First-principles data

Boltzmann equation in the hybrid HSE06, with Al's mass set to 9 gives AlHSe in P42/mmc (temperature: 300, grain: 20, mass of: Al, mass: 9.0) an average lattice thermal conductivity at 300 K for a grain size of 20 nm (BTE, HSE06, atomic mass of one element changed) of 7.61 W/(m·K).

Boltzmann equation in the hybrid HSE06, with Be's mass set to 24.3 predicts that triclinic Be2AlVO6 in #2 (temperature: 300, grain: 20, mass of: Be, mass: 24.3) has an average lattice thermal conductivity at 300 K for a grain size of 20 nm (BTE, HSE06, atomic mass of one element changed) of 4.56 W/(m·K).